Simulation summary

## Sn(NEtMe)4 adsorbed on bare Cu(111), adsorbed as the whole molecule, 0.67 per square nanometre
r²SCAN+rVV10 results
remark: partly dissociated, with a bond stretched by over 18%; at best metastable, as a reacted form is lower in r2SCAN+rVV10
shortest bond from adsorbate Sn to surface Cu: 2.69 Å
shortest bond from adsorbate N to surface Cu: 2.01 Å
largest change in Sn-N bond length on adsorption: 0.428 Å
largest change in C-N bond length on adsorption: 0.022 Å
largest change in C-H bond length on adsorption: -0.013 Å

## beta-Si3N4 (0001) surface bearing 6.0 NH2 and 6.0 NH per nm², etch step (*N)2(*NH)Si(NH2) + HF(g) → (*N)(*NH)SiF(NH2) + *NH (HF breaking the Si-N back bond (to *N), with a neighbouring group of the surface as the proton's relay), 1.50 nm² supercell
RPBE//r²SCAN+rVV10 results
remark: r2SCAN+rVV10 missed its lab check on barriers
activation barrier (from the adsorbed state): 2.07 eV
transition-state energy (relative to the separated reactants): 1.63 eV